Simulation summary

DFT (PBEsol) predicts that NpNi2Si2 (I4/mmm) (+2.25% biaxial strain in the (110) plane, other dimensions held) (remark: doubtful: the result may have an error that comes from the set-up or the analysis) has a maximum local spin moment of 3.318 μB.
LAK predicts that CsRb₂MnO₄ (I4̄2m) (under 1 GPa) has a maximum local spin moment of 1.752 μB.
hybrid DFT (HSE06) predicts that La₂FeRhO₆ (R3̄) has a maximum local spin moment of 4.152 μB and a median energy of optical transitions of 7.276 eV.
rev-vdW-DF2 gives CrFCl2 (Immm) (+2% biaxial strain in the (001) plane) a maximum local spin moment of 2.839 μB, a strain energy E_s of 6.984 meV atom⁻¹ and a half-trace of the in-plane stress tensor (compression negative) of 3.113 GPa.